formula  method  remark  result
monoclinic Y2MoO6 (100) on top of hexagonal ZnO (11-20)  r2SCAN+rVV10 with HSE06 band edges  -  valence band offset ΔEv (positive if lower in ZnO) -0.0903 eV; conduction band offset ΔEc (positive if lower in ZnO) 0.719 eV
tetragonal InGaAs2 (100) [zincblende (110)] on top of tetragonal MgF2 (110)  r2SCAN+rVV10 with HSE06 band edges  -  valence band offset ΔEv (positive if lower in MgF2) 6.40 eV; conduction band offset ΔEc (positive if lower in MgF2) -2.67 eV
rhombohedral Ge4As2Te7 (0001) on top of cubic Rb2O (111)  r2SCAN+rVV10 with HSE06 band edges  -  valence band offset ΔEv (positive if lower in Rb2O) 0.299 eV
tetragonal MgF2 (101) on top of orthorhombic LaFeO3 (110)  r2SCAN+rVV10 with HSE06 band edges  -  valence band offset ΔEv (positive if lower in LaFeO3) -3.29 eV; conduction band offset ΔEc (positive if lower in LaFeO3) 2.68 eV
M-LiTa3O8 (010) on top of hexagonal ZnO (10-10)  r2SCAN+rVV10 with HSE06 band edges  -  valence band offset ΔEv (positive if lower in ZnO) -1.57 eV; conduction band offset ΔEc (positive if lower in ZnO) 0.814 eV
chalcopyrite CuAlTe2 (110) on top of perovskite LaLuO3 (100), lattice match 2  r2SCAN+rVV10 with HSE06 band edges  -  valence band offset ΔEv (positive if lower in LaLuO3) 2.77 eV; conduction band offset ΔEc (positive if lower in LaLuO3) -1.67 eV
orthorhombic Ag2SeO4 (001) on top of hexagonal MoSe2 (0001)  r2SCAN+rVV10 with HSE06 band edges  -  valence band offset ΔEv (positive if lower in MoSe2) -1.74 eV; conduction band offset ΔEc (positive if lower in MoSe2) -1.10 eV
scheelite-type HfGeO4 (112) on top of tetragonal YPO4 (100)  r2SCAN+rVV10 with HSE06 band edges  -  valence band offset ΔEv (positive if lower in YPO4) 0.349 eV; conduction band offset ΔEc (positive if lower in YPO4) -1.28 eV
rhombohedral GeSb2Te4 (0001) on top of tetragonal BiOF (001)  r2SCAN+rVV10 with HSE06 band edges  -  valence band offset ΔEv (positive if lower in BiOF) 2.67 eV; conduction band offset ΔEc (positive if lower in BiOF) -1.31 eV
trigonal SrMg2Bi2 (0001) on top of rhombohedral RbDyS2 (0001)  r2SCAN+rVV10 with HSE06 band edges  4f levels left out  valence band offset ΔEv (positive if lower in RbDyS2) -0.298 eV; conduction band offset ΔEc (positive if lower in RbDyS2) -2.87 eV
cubic C (111) on top of orthorhombic InS (010), lattice match 2  r2SCAN+rVV10 with HSE06 band edges  -  valence band offset ΔEv (positive if lower in InS) -0.704 eV; conduction band offset ΔEc (positive if lower in InS) 2.71 eV
monoclinic Al2O3 (100) on top of orthorhombic Bi2TeO6 (110)  r2SCAN+rVV10 with HSE06 band edges  -  valence band offset ΔEv (positive if lower in Bi2TeO6) -0.00517 eV; conduction band offset ΔEc (positive if lower in Bi2TeO6) 3.67 eV